DFT results

Hf₂NiS₄ (space group Cm), positive charge carriers (holes) / HSE06+SOC / (PF/τ)_max (300 K): 6.3 ×10¹⁰ W/(m K² s) / (PF/τ)_max (600 K): 23 ×10¹⁰ W/(m K² s) / (PF/τ)_max (900 K): 44 ×10¹⁰ W/(m K² s)
GaNiFe₂ (space group P4/mmm) / r²SCAN+SOC / MAE density: 0.57 MJ/m³ / magnetocrystalline anisotropy energy: 0.085 meV per magnetic atom / anisotropy field Ba: 1.1 T / magnetic hardness parameter √(K/(μ₀M_s²)): 0.62 / upper bound on (BH)_max: 374 kJ/m³
orthorhombic ZnSb (space group Pbca) / optB88-vdW / E_f: -0.04 eV per atom; vs expt.: formation enthalpy -3.6 kcal/mol, or -0.0781 eV/atom (298 K)
Au₂Co₂Zr₅ (space group Cmce) / r²SCAN / Vzz(Au): -22.1 ×10²¹ V/m² / η of the EFG at Au: 0.29
a-ZrO₂, Fe dopant on a Zr site, mean over sites / HSE (remark: this method failed its lab check; a learned potential made the glass; only 3 of 6 sites gave a value) / U_eff = E(q+1) + E(q−1) − 2E(q) at q = -2: 1.78 eV
Ag₂BaAsS₄ (space group I222) / r²SCAN+rVV10 / E_f: -0.69 eV per atom
Sn₂IrLa₈ (space group C2/m) / r²SCAN / Vzz(Ir): 25.1 ×10²¹ V/m² / η of the EFG at Ir: 0.55 / absolute value of the nuclear quadrupole coupling constant of iridium: 496 MHz / highest ν_NQR(Ir): 260 MHz
Ir₂Sr₃O₉ (space group R3̄c) / r²SCAN+SOC / magnetocrystalline anisotropy energy: 9.9 meV per magnetic atom